* CuS$_2$ [#205], (001) facet, 11.5 Å film: PET-OMat-S (machine-learned potential) specific surface energy 0.15 J/m²
* Mg2SSe [R3m], (11-20) surface, 6.2 Å film: SevenNet-l3i5+D3(BJ) (machine-learned potential) specific surface energy 0.76 J/m²